Simulation summary

compound & system & functional & remark & calculated mean energy of the S p level in the gap (above the valence band edge) [eV] & calculated bottom of the S p level in the gap (above the valence band edge) [eV] & calculated top of the S p level in the gap (above the valence band edge) [eV] & electron occupancy of the S p-derived defect level in the gap [%] & share on S of the S p level in the gap [%] \\
\hline
SnO$_{2}$ (P42/mnm) heavily doped with S to 1.7×10²¹ cm⁻³ (3.12% substitution of O) & periodic array of neutral dopants, at the undoped r2SCAN lattice, site symmetry m, no spin-orbit coupling & LAK on r2SCAN geometries & not checked against measurements; another form is close in energy, and other methods may prefer it; the valence band edge is ill-defined & 0.31 & 0.28 & 0.36 & 100 & 45 \\